Computed values

Calculations on tetragonal Pt3PdRh2 (P4/mmm) with DFT (r2SCAN) yield a magnetization M of 0.00 μB/atom.
Calculations on Ti3CrGa2C2 (P3m1) with DFT (r2SCAN) yield a magnetization M of 0.00 μB/atom.